GFN1-xTB (tight binding) gives monoclinic ordered WS1.75Te0.25 (Cm, #8) (+1.6% strain along [100], no Poisson relaxation) a hole eff. mass (directional harmonic avg.) of 0.649 m₀, an E(ε) − E(0) of 2.669 meV/atom and a tension-positive uniaxial stress of 2.994 GPa.